Formula  Symmetry  Case  Theory  Remark  Result
Mo-Pt compound MoPt5  No. 189  -  r2SCAN+SOC  -  electronic DOS in a window of about ±0.2 eV centered on the Fermi energy 1.057 states/eV per atom
EuCo2P2 (europium cobalt phosphide)  No. 139  -  DFT-r2SCAN  doubtful: it relaxed to a cell whose proportions differ from the given one's by over 8%  electronic DOS in a window of about ±0.2 eV centered on the Fermi energy 0.664 states/eV per atom; spin polarisation in the vicinity of the Fermi level 39.73 %; maximum spin magnetic moment on a single atom 6.738 μB
GaAlNAs  P2221  -  AM05  doubtful: the average over energy may be far from the value at the Fermi level itself, and can even change the other way  electronic DOS in a window of about ±0.2 eV centered on the Fermi energy 0.172 states/eV per atom
Zr4In2BN  No. 164  -  DFT-PBEsol  -  electronic DOS in a window of about ±0.2 eV centered on the Fermi energy 0.427 states/eV per atom; G_VRH 75.08 GPa; polycrystalline Young's modulus (Hill) 186.7 GPa; elastic tensor component C11 224.6 GPa; elastic tensor component C12 81.05 GPa; elastic tensor component C13 65.35 GPa
V6Ga2C  Immm  -  DFT-HSE06  -  electronic DOS in a window of about ±0.2 eV centered on the Fermi energy 0.300 states/eV per atom
Al2Si (aluminum silicide)  No. 129  fixed Mg2Si cell  vdW-DF3-opt1  -  electronic DOS in a window of about ±0.2 eV centered on the Fermi energy 0.525 states/eV per atom
Zr-Ti-Ta-Mo compound ZrTiTa2Mo6  No. 38  -  OFR2  -  electronic DOS in a window of about ±0.2 eV centered on the Fermi energy 0.873 states/eV per atom
V-Mn-Al compound V2Mn3Al  No. 65  uniaxial strain ε = -0.8% along [100]  r2SCAN+rVV10  doubtful  electronic DOS in a window of about ±0.2 eV centered on the Fermi energy 0.341 states/eV per atom; spin polarisation in the vicinity of the Fermi level 61.19 %; maximum spin magnetic moment on a single atom 3.114 μB
Ta2W3IrAl2  P4mm  -  BLYP  -  electronic DOS in a window of about ±0.2 eV centered on the Fermi energy 0.637 states/eV per atom
Sc2TiN2 (scandium titanium nitride)  No. 71  fixed Sc2ZrN2 cell  DFT-HSE06  -  electronic DOS in a window of about ±0.2 eV centered on the Fermi energy 0.461 states/eV per atom
Mo-Ru-Ni-Al compound MoRuNiAl  No. 216  fixed TiRuNiAl cell  DFT-HSE06  -  electronic DOS in a window of about ±0.2 eV centered on the Fermi energy 0.517 states/eV per atom; spin polarisation in the vicinity of the Fermi level 14.02 %; maximum spin magnetic moment on a single atom 1.287 μB
L12 Ni3Sn  No. 221  -  DFT-HSE06  -  electronic DOS in a window of about ±0.2 eV centered on the Fermi energy 0.427 states/eV per atom; Fermi-surface average of vF 2.246 10⁵ m/s
MnFeB2 (manganese iron boride)  No. 38  +4.5% (001) biaxial strain, out-of-plane dimension fixed  HISS  -  electronic DOS in a window of about ±0.2 eV centered on the Fermi energy 0.248 states/eV per atom; spin polarisation in the vicinity of the Fermi level 3.34 %; maximum spin magnetic moment on a single atom 3.631 μB; total energy per atom referenced to zero strain 32.51 meV per atom; mean in-plane stress (negative in compression) 11.78 GPa
Pd3Si2 (palladium silicide)  No. 164  -  DFT-HSE06  -  electronic DOS in a window of about ±0.2 eV centered on the Fermi energy 0.412 states/eV per atom
WGe (tungsten germanide)  No. 129  -  WC  -  electronic DOS in a window of about ±0.2 eV centered on the Fermi energy 0.199 states/eV per atom; Fermi-surface average of vF 4.449 10⁵ m/s
Ba-Mg-Cu compound BaMg2Cu2  No. 139  uniaxial strain ε = +1.5% along [001]  DFT-PBEsol  -  electronic DOS in a window of about ±0.2 eV centered on the Fermi energy 0.567 states/eV per atom; σ (uniaxial, tension positive) 0.553 GPa
TaNb2Mn  Immm  -  r2SCAN+rVV10  -  electronic DOS in a window of about ±0.2 eV centered on the Fermi energy 0.570 states/eV per atom; Fermi-surface average of vF 5.317 10⁵ m/s
LaAs2O4I  No. 123  -  SCAN  -  electronic DOS in a window of about ±0.2 eV centered on the Fermi energy 0.063 states/eV per atom
SnPb3C2Ge2  No. 25  biaxially strained by +0.8% in the (001) plane  rMS-RPBEl  -  electronic DOS in a window of about ±0.2 eV centered on the Fermi energy 0.273 states/eV per atom
Zr-Ta-Pt compound ZrTa5Pt2  No. 115  fixed TiTa5Pt2 cell  DFT-r2SCAN  -  electronic DOS in a window of about ±0.2 eV centered on the Fermi energy 0.652 states/eV per atom
Pd-Ag compound Pd5Ag3  No. 65  uniaxial strain ε = -0.8% along [010]  SCAN  -  electronic DOS in a window of about ±0.2 eV centered on the Fermi energy 0.777 states/eV per atom
ReB2-type RuB2  P63/mmc  -  rev-vdW-DF2  -  electronic DOS in a window of about ±0.2 eV centered on the Fermi energy 0.368 states/eV per atom
HfTaB4 (hafnium tantalum boride)  No. 71  -  DFT-PBEsol  -  electronic DOS in a window of about ±0.2 eV centered on the Fermi energy 0.218 states/eV per atom; G_VRH 237.8 GPa; polycrystalline Young's modulus (Hill) 560.3 GPa; Drude ħω_p (rms average over x, y and z) 7.143 eV; orientationally averaged ρλ figure of merit 9.205 10⁻¹⁶ Ω m²; isotropic Poisson ratio (VRH) 0.178
Ti-Cu-Ga compound Ti2Cu3Ga  No. 123  -  DFT-PBEsol  doubtful  electronic DOS in a window of about ±0.2 eV centered on the Fermi energy 0.789 states/eV per atom
VP2 (vanadium phosphide)  No. 12  uniaxial strain ε = +0.8% along [001]  DFT-HSE06  -  electronic DOS in a window of about ±0.2 eV centered on the Fermi energy 0.058 states/eV per atom; total energy per atom referenced to zero strain 0.944 meV per atom; σ (uniaxial, tension positive) 2.848 GPa
Sc-Zn-Al compound Sc2ZnAl  No. 123  biaxially strained by +2% in the (110) plane  DFT-HSE06  -  electronic DOS in a window of about ±0.2 eV centered on the Fermi energy 0.427 states/eV per atom; Fermi-surface average of vF 4.648 10⁵ m/s; total energy per atom referenced to zero strain 8.711 meV per atom; mean in-plane stress (negative in compression) 3.494 GPa
Ba-Pt-Au compound Ba2PtAu  No. 38  at 3 gigapascals  optB88-vdW  -  electronic DOS in a window of about ±0.2 eV centered on the Fermi energy 0.512 states/eV per atom; Fermi-surface average of vF 5.552 10⁵ m/s
Sc3C (scandium carbide)  No. 167  fixed Sc3O cell  DFT (LDA)  -  electronic DOS in a window of about ±0.2 eV centered on the Fermi energy 1.342 states/eV per atom
HfAu4Si (hafnium gold silicide)  No. 65  fixed HfAu4Ga cell  DFT-PBEsol  -  electronic DOS in a window of about ±0.2 eV centered on the Fermi energy 0.240 states/eV per atom; Drude ħω_p (rms average over x, y and z) 4.433 eV; orientationally averaged ρλ figure of merit 19.20 10⁻¹⁶ Ω m²
NbO (niobium oxide)  No. 221  uniaxial strain ε = +1% along [111]  WC  -  electronic DOS in a window of about ±0.2 eV centered on the Fermi energy 0.381 states/eV per atom; total energy per atom referenced to zero strain 1.107 meV per atom; σ (uniaxial, tension positive) 2.979 GPa
In2BiSe  R-3m  -  WC  -  electronic DOS in a window of about ±0.2 eV centered on the Fermi energy 0.420 states/eV per atom; Fermi-surface average of vF 8.690 10⁵ m/s
HfIrGe (hafnium iridium germanide)  No. 187  -  DFT-PBEsol  -  electronic DOS in a window of about ±0.2 eV centered on the Fermi energy 0.647 states/eV per atom; Fermi-surface average of vF 4.360 10⁵ m/s; G_VRH 91.15 GPa; polycrystalline Young's modulus (Hill) 238.0 GPa; elastic tensor component C11 383.1 GPa; elastic tensor component C12 203.3 GPa